DFT results

compound  space group  case  theory  result
ZrTiPd2Sn2  P-4m2  at 2 GPa  PW91  calculated band gap 0.5 eV
WTaSe₄  P6̄m2, #187  -  rVV10  formation energy -0.6 eV per atom